Simulation summary

| formula | symmetry | method | shear modulus [GPa] | Young's modulus [GPa] |
|---|---|---|---|---|
| trigonal Co4Cu3IrNi4 | P-3m1 | r²SCAN | 82 | 218 |